DFT results

crystal; system; theory; remark; log10 of the site-normalised net rate (s⁻¹) at 150 °C, parallel reactions not considered; log10 of the site-normalised net rate (s⁻¹) at 250 °C, parallel reactions not considered; log10 of the site-normalised net rate (s⁻¹) at 350 °C, parallel reactions not considered
bare tungsten(110); "reaction Hf(NEtMe)4 → C12H31HfN4* + H* (by C-H scission; Hf(NEtMe)4 = tetrakis(ethylmethylamido)hafnium) at a full inhibitor layer of ethanol (bound by EtOH → C2H5O* + ½ H2; 6.7 per nm²), 1.48 nm² cell, gas at 10 Pa"; transition-state theory on r2SCAN+rVV10; "not checked against measurements; an unconfirmed saddle; assumes that the H is carried off; the inhibitors move aside, over an unknown barrier; with estimated vibrations"; -27.2; -23.4; -20.8
amorphous SiO2 with 4.1 OH per 100 Å² of surface; "reaction [C2H2N3]* + Hf(NMe2)4 → NMe2* + [C2H2N3]Hf(NMe2)3 (Hf(NMe2)4 = tetrakis(dimethylamido)hafnium) at a full inhibitor layer of 1,2,4-triazole (bound by triazole + OH* → C2H2N3* + H2O; 3.4 per nm²), less one molecule per cell,, 1.45 nm² cell, gas at 10 Pa"; transition-state theory on rev-vdW-DF2//r2SCAN+rVV10; "not checked against measurements; one patch of a glass that a learned potential made; the slab has a lower form; with estimated vibrations"; -0.3; -1.3; -1.9